Simulation summary

1. Li4CS6O [P31m, No. 157]: MACE-MPA-0 (machine-learned potential) B0 40 GPa
2. Cs3BiSbBr9 [P3m1], +1.12% shear strain between [11-20] and [1-100]: AM05 directional harmonic mean hole mass ⟨1/mh*⟩⁻¹ 1.039 mₑ
3. Co3FeLa4Si4 [I-42m, No. 121]: DFT (PBEsol) DOS within ~0.4 eV of EF 0.634 states/eV per atom, spin polarization near the Fermi level 3.92 %, largest atomic spin magnetic moment 0.231 μ_B
4. rock-salt PbTe [Fm-3m], +0.8% biaxial strain in the (111) plane: DFT (PBEsol) strain energy 0.749 meV atom⁻¹, average in-plane stress (tensile positive) 0.488 GPa
5. Y3Si6N11 [P4bm, No. 100]: DFT (PBEsol) calculated energy band gap 2.99 eV
6. ordered Mg0.6Zn0.4Se [Immm, No. 71]: DFT (PBEsol) (remark: doubtful) directional harmonic mean hole mass ⟨1/mh*⟩⁻¹ 0.430 mₑ
7. SnPb5S4Se2 [P1, No. 1]: DFT (r2SCAN) (remark: doubtful: the gap is so narrow that the bands may be inverted) directional harmonic mean hole mass ⟨1/mh*⟩⁻¹ 0.110 mₑ
8. Si2GeSn [P3m1]: revPBE ΔHf 0.17 eV/atom
9. Al3Ga3P4As2 [Pmm2, No. 25], uniaxially strained by +2% along [010], zero transverse strain: HSE06@PBE calculated lowest direct bandgap 1.977 eV
10. SrTiPt2Ga2 [Imm2], at 2 GPa: DFT (PBE) lattice parameter a 3.805 Å, cell parameter along the b axis 8.492 Å, lattice constant c 7.280 Å, ρ 9.390 g/cm³, mean nearest-neighbor separation 2.672 Å, min. Sr–1NN distance 3.116 Å
11. Bi2PbPt4Sb [Pmm2, No. 25], +3% biaxial strain in (001), no Poisson relaxation: SevenNet-l3i5 (machine-learned potential) strain energy 25.91 meV atom⁻¹, average in-plane stress (tensile positive) 5.473 GPa
12. Co8MoNbTa2 [P3m1, No. 156], under biaxial strain of +2.4% in the (0001) plane: PW91 DOS within ~0.4 eV of EF 1.494 states/eV per atom, spin polarization near the Fermi level -11.95 %, largest atomic spin magnetic moment 1.263 μ_B
13. L12 ScPt3 [Pm-3m]: DFT (PBE) lowest zone-centre optic mode frequency (negative when imaginary) 116.4 cm-1
14. Mg6S4SeTe [P3m1, No. 156]: PET-OMat-S (machine-learned potential) Hill shear modulus 16.81 GPa, VRH-averaged elastic modulus E 45.12 GPa, elastic stiffness c11 71.81 GPa, elastic stiffness c12 38.22 GPa, elastic stiffness c13 31.61 GPa, elastic stiffness c33 80.89 GPa
15. ordered W0.25Mo0.75SSe [P3m1, No. 156], +2.4% biaxial strain in (0001), no Poisson relaxation: PBE+D3(BJ) mean nearest-neighbor separation 2.474 Å, min. Mo–1NN distance 2.424 Å, longest Mo–neighbour distance in the first coordination sphere 2.539 Å
16. ordered In0.6Ga0.2Al0.2N [R3m, No. 160]: GFN1-xTB (tight binding) volume 15.4 Å³/atom